r2SCAN+rVV10 predicts that a neutral selenium-on-platinum antisite in TaPtSe₄ in No. 164 (24 atoms per supercell) has a density of states within about 0.4 eV of the Fermi level of 0.314 states/eV per atom.